DFT results

Formula & Symmetry & Theory & V/N [Å^3/atom] \\
\hline
ordered W0.625Mo0.375 & P2 & r²SCAN & 15.9 \\